Q: What does DFT-r2SCAN give for AgCuGeTe$_{4}$Zn (space group I$\bar{4}$, no. 82)?
A: The density of states within about 0.4 eV of the Fermi energy is 0.143 states/eV per atom.

Q: What does DFT-r2SCAN give for the Pt$_{\mathrm{Pd}}$ defect in AlPd (space group P2$_{1}$3, no. 198) (1 in 16)?
A: The density of states within about 0.4 eV of the Fermi energy is 0.258 states/eV per atom.

Q: What does DFT-HSE06 give for Ga substituting for In (next to 3 Bi, 6 In and 3 Sn) in In3SnBi (space group C2/m) (1 in 18) (remark: doubtful)?
A: The density of states within about 0.4 eV of the Fermi energy is 0.389 states/eV per atom.

Q: What does r2SCAN+rVV10 give for Al$_{2}$PdPt$_{8}$ (space group P$\bar{1}$, no. 2)?
A: The density of states within about 0.4 eV of the Fermi energy is 0.660 states/eV per atom.

Task: estimate the DFT (LDA) result for the Ag$_{\mathrm{P}}^{×}$ defect (site 1 of 3) in AgCu$_{3}$P$_{4}$Sr$_{2}$ (space group P$\bar{4}$m2, no. 115) (30-atom cell).
Answer: density of states within about 0.4 eV of the Fermi energy 0.307 states/eV per atom

Task: estimate the DFT-r2SCAN result for the Ru$_{\mathrm{Ni}}$ defect in L10 NiPt (1 in 16).
Answer: density of states within about 0.4 eV of the Fermi energy 1.045 states/eV per atom, spin polarisation near the Fermi level -52.41 % and maximum local spin moment 1.193 Bohr magnetons

Task: estimate the HSEsol result for the Ca$_{\mathrm{i}}^{×}$ defect in BiCa$_{8}$Sb$_{5}$ (space group I$\bar{4}$, no. 82) (28-atom cell).
Answer: density of states within about 0.4 eV of the Fermi energy 0.366 states/eV per atom

Q: What does r2SCAN+SOC give for AgBiNi$_{3}$Pd$_{3}$ (space group Amm2, no. 38)?
A: The density of states within about 0.4 eV of the Fermi energy is 0.846 states/eV per atom, the maximum local spin moment is 0.517 Bohr magnetons and the magnitude of the largest atomic orbital magnetic moment is 0.055 Bohr magnetons.